monoclinic Ga$_2$O$_3$, K replacing Ga, octahedral Ga position, defect charge -2, N$_{defect}$ = 1 x 10^20 cm^-3, carrier scattering of phonons omitted; PBEsol (partly with r2SCAN force constants) + T-matrix and Boltzmann transport (remark: the same calculation in r2SCAN missed its lab check on dopants that give free carriers; the longest shear waves are probably too slow); mean rate of pure mass-difference scattering of phonons by defects at 1 THz: 0.017 ns⁻¹
ZnInGaO$_4$ (No. 160), Ca replacing Zn, ordered approximant, 1×10²⁶ neutral defects/m³; r2SCAN + T-matrix and Boltzmann transport (remark: this method missed its lab check; the real, disordered material conducts heat much less well); mean rate of pure mass-difference scattering of phonons by defects at 1.5 THz: 0.079 ns⁻¹; mean rate of pure mass-difference scattering of phonons by defects at 4 THz: 11 ns⁻¹